Computed values

Q: What does r2SCAN give for Bi4Rh6O19 (No. 1)?
A: The bulk modulus is 43 GPa.

Task: estimate the r2SCAN result for Ac4O5Te (No. 164).
Answer: volume 21.5 Å³/atom

Q: What does r2SCAN give for ScFe2Co4Pt9 (P4/mmm)?
A: The volume is 14.2 Å³/atom.

Task: estimate the HSE06 result for KGd(CO3)2 (No. 15).
Answer: computed least direct gap 5.70 eV

Q: What does r²SCAN+U+rVV10 give for BaLa2NiO5 (No. 113)?
A: The bulk modulus is 100 GPa.

Task: estimate the HSE06 result for SrTh3CN3 (No. 160).
Answer: computed band gap 0.00 eV

Q: What does r²SCAN+rVV10 give for RbIn2Te4 (No. 64)?
A: The shear modulus is 9 GPa and the Young's modulus is 23 GPa.

Task: estimate the G0W0 from r²SCAN result for Dy4O5Se (P-3m1) (remark: 4f levels left out).
Answer: computed excess of the least direct gap over the band gap by G0W0, before the exciton 0.08 eV

Q: What does r²SCANh give for Sr16Bi8Sc6InIrO48 (P-1)?
A: The volume is 13.7 Å³/atom.

Q: What does r2SCAN give for the (111) surface of Sc3AlO6 (Ia-3)?
A: The adsorption energy of whole H2 in r2SCAN is -0.13 eV.

Q: What does r2SCAN give for Ba2PbO2(SO4) (No. 36)?
A: The volume is 19.4 Å³/atom.

Q: What does r2SCAN give for Ca2MgMoO6 (P21/c)?
A: The volume is 11.5 Å³/atom.

Task: estimate the r2SCAN result for LiLuHf4Zr15O39 (No. 1).
Answer: volume 11.8 Å³/atom

Q: What does HSE06 give for CsBaCaH3S (No. 129)?
A: The computed band gap is 1.91 eV.

Task: estimate the r2SCAN result for L21 Ni2ZnGe (no spin).
Answer: density 8.99 g/cm³, cohesive energy 3.87 eV/atom and states at Fermi level 0.442 per eV per atom

Task: estimate the r²SCAN+rVV10 result for Ca3Mg2RuO3 (No. 129).
Answer: volume 15.8 Å³/atom

Task: estimate the r2SCAN result for the (103) surface of Ti2TaO5N (I41md).
Answer: surface energy 0.84 J/m2

Q: What does HSE06 give for MnSb2O6 (P42/mnm)?
A: The formation energy is -1.55 eV/atom.

Task: estimate the r2SCAN result for the (11-20) surface of Y2AuAlO5 (P-6m2).
Answer: ionization potential 4.48 eV

Q: What does r²SCAN+rVV10 give for BaRh2Bi2 (100) (No. 11)?
A: The work function is 3.67 eV.

Task: estimate the r²SCAN+rVV10 result for the (100) surface of BeSiP2 (Pna21).
Answer: surface energy 1.23 J/m2

Task: estimate the r2SCAN result for LaCu4Ag (111) (No. 216).
Answer: surface energy 1.23 J/m2

Q: What does r2SCAN give for Hf5Si3N (No. 193)?
A: The mean surface energy of the equilibrium shape is 2.13 J/m², the share of the equilibrium shape on its main form of face is 47 %, the flatness of the equilibrium shape is 1.12, the elongation of the equilibrium shape is 1, the sphericity of the equilibrium shape is 0.96 and the formation energy of a 5 nm particle is -0.831 eV per atom.

Q: What does r²SCANh give for silver metaborate (No. 9)?
A: The magnetic moment is 0.00 μB/atom.